Calculated properties

r²SCAN ΔSCF on r²SCAN+rVV10 geometries predicts that a C atom (in a molecule with no bond to the surface; bonded to H, N and 2 C; one of 2 alike) of intact adsorbed SiH3(NiPr2) on amorphous SiO2 surface with OH at an areal density of 4.1 nm⁻² (surface concentration Γ = 0.69 nm⁻²) (remark: not checked against measurements; one small patch, and a learned potential made the glass; the surface is metastable, as it has a lower form; at best metastable, as a reacted form is lower) has a core-level C 1s binding-energy shift (relative to C bonded to H, N and 2 C in gaseous SiH3(NiPr2)) of 0.14 eV.
r²SCAN on HSE06 geometries predicts that Co on Hf's site in HfSiO4 [I41/amd] (charge -1, spin 2, about C2v symmetry) has a total net spin on cobalt atoms of 3.14 electrons, a total net spin on hafnium atoms of 0.00 electrons, a total net spin on oxygen atoms of 0.83 electrons and a total net spin on silicon atoms of 0.02 electrons.
rev-vdW-DF2 gives N2O* → NO* + N* on acac-precovered Mo(110) (2.3 acac/nm²) (1.75 nm² cell, acac: acetylacetonate) (remark: this method missed its lab check on clean surfaces' barriers; the layer rearranges into a higher form than its reference, and a lower one may exist; an adsorbed state may be short-lived; it may split as it lands; the layer has a lower arrangement that the search missed; the barrier may be too high, as the path starts above the reactants' lowest state) an activation energy from the adsorbed reactant of 0.77 eV.
DD-PBE0 on HSE06 geometries predicts that rhodium incorporated on the zirconium sublattice in m-ZrO2 (-2 charge state, S = 1/2, symmetry close to C1) (remark: this charge is never the stable one) has a total net spin on oxygen atoms of 0.17 electrons, a total net spin on rhodium atoms of 0.81 electrons and a total net spin on zirconium atoms of 0.02 electrons.
LAK on r²SCAN geometries gives an O atom (bonded to 3 Ga; 3.37 Å from the defect) at an O vacancy with one H 2.1 Å away (charge -1; as H on metal; the missing O was bonded to 3 Ga; the metals nearest to the vacant site are Ga at 1.4 Å, Ga at 1.6 Å, Ga at 2.2 Å, Ga at 3.2 Å and Ga at 3.6 Å) in Ga2O3 with an amorphous structure (remark: such values missed their lab check; a learned potential made the glass; metals trap two of the electrons) a ¹⁷O quadrupolar coupling constant C_Q of 5.73 MHz.
DFT-HSE06 gives magnesium incorporated on the aluminum sublattice neighboring hydrogen in an interstitial position in AlN (charge -1, spin 1/2, about Cs symmetry, nucleus: Al with 4 N at 1.87 to 1.92 Å and 1 H at 1.97 Å, 1.97 Å from the atom with the most spin, mean of 2 alike) (remark: this charge is never the stable one; the isotropic part lacks core polarization) a smallest-magnitude principal component of A(²⁷Al) of -10.8 MHz, an aluminum-27 A-tensor principal value ranked second by magnitude of -15.0 MHz and a largest-magnitude principal value of the ²⁷Al hyperfine tensor of -15.1 MHz.
optB86b-vdW on r²SCAN geometries gives zinc in an interstitial position in AlTa2C [P63/mmc] (remark: not checked against measurements) a dissolution energy of Zn, referenced to bulk Zn of 1.42 eV.
HSE06 ΔSCF on r²SCAN geometries gives an In atom (with a share of the trapped electrons; neighbours O at 2.09, 2.12, 2.19 and 2.22 Å; nearest metal In at 2.87 Å; 4.29 Å from the defect) at interstitial H (charge -1; as a hydroxyl; nearest metals Zn at 2.5 Å, In at 2.8 Å, In at 3.0 Å, In at 3.1 Å and Zn at 3.2 Å) in amorphous indium gallium zinc oxide with an atomic ratio of In:Ga:Zn = 2:1:2 (remark: not checked against measurements; a learned potential made the glass; metals trap two of the electrons, and in HSE06 such forms are almost never as stable as charge +1; without the cell's charged background, about 0.2 eV higher per unit of positive charge) an In 3d core-level binding energy shift relative to the In average in the defect-free film of -0.51 eV.